formula; space group; case; method; remark; result
decomposition of Al(N(CH3)2)2Br* to Al(N(CH3)2)Br* and N(CH3)2* on the Al/Sc-terminated (111) surface of Al3Sc; -; -; harmonic transition-state theory on optB88-vdW//rev-vdW-DF2; the same calculation in rev-vdW-DF2 missed its lab check on barriers; "log10 of the forward rate constant in s⁻¹ at 200 °C 6.4; log10 of the forward rate constant in s⁻¹ at 300 °C 7.6; log10 of the forward rate constant in s⁻¹ at 400 °C 8.4; log10 of the reverse rate constant in s⁻¹ at 300 °C, per site at unit coverages 7.6; log₁₀ of the surface reaction probability per collision from the gas phase at 300 °C 0.0"
CCHCHCC/Mo(321) adsorption system; -; -; rev-vdW-DF2; -; "minimum adsorbate–surface C–Mo distance 2.03 Å; d_max(C-C) within the adsorbate 1.46 Å; C-H bond length of the adsorbed species 1.10 Å"
gaseous TaO2Br⁺; -; doublet, cation of: bromodioxotantalum; ωB97X-D3(BJ); -; "harmonic wave number ν̃ of vibration 1 of 6 in order of increasing energy 145 1/cm; harmonic wave number ν̃ of vibration 2 of 6 in order of increasing energy 178 1/cm; harmonic wave number ν̃ of vibration 3 of 6 in order of increasing energy 218 1/cm; harmonic wave number ν̃ of vibration 4 of 6 in order of increasing energy 329 1/cm; harmonic wave number ν̃ of vibration 5 of 6 in order of increasing energy 615 1/cm; harmonic wave number ν̃ of vibration 6 of 6 in order of increasing energy 1032 1/cm"
pentatitanium trisilicide (Ti5Si3); P63/mcm; Mo dopant on a Si site; RPBE on r2SCAN geometries; not checked against measurements; E_sol(Mo), μ_Mo = E_bulk(Mo), μ_Si = E_bulk(Si) 2.96 eV
the gas-phase dissociative ionization e⁻ + InF3(NHMe2) → InF2(NHMe2)⁺ + F + 2 e⁻; -; -; ωB97M-V//ωB97X-D3(BJ); not checked against measurements; minimum energy thermochemically required for the reaction at 0 K 12.05 eV
the reaction CH2NH2* → CHNH2* + H* on Si-terminated PtSi(011) (axes b < a < c); -; -; harmonic transition-state theory on RPBE//rev-vdW-DF2; -; "log10 of the forward rate constant in s⁻¹ at 200 °C 2.8; log10 of the forward rate constant in s⁻¹ at 300 °C 4.7; log10 of the forward rate constant in s⁻¹ at 400 °C 6.1; log10 of the reverse rate constant in s⁻¹ at 300 °C, per site at unit coverages 3.9"
molybdenum disilicide (MoSi2); I4/mmm; (110) facet, uppermost silicon atom of a C11b-type slab, 15.8 Å thick, cut across an interlayer gap of 2.26 Å, molybdenum and silicon terminating both faces, geometry optimized in a (1×1) cell; r²SCAN; -; "outward relaxation relative to the bulk-terminated position -0.02 Å; in-plane displacement from the bulk position 0.02 Å; q_Bader -0.09 e; minimum Si-Si distance 2.544 Å"
wurtzite BeO; P63mc; interstitial F, in the lowest form on its migration path; HSE06; "a rival form or path lies close; not checked against measurements"; "relaxation volume at charge -1, Fermi level at the top of the valence band 13.3 Å³; relaxation volume at charge -1, Fermi level at the bottom of the conduction band 5.3 Å³"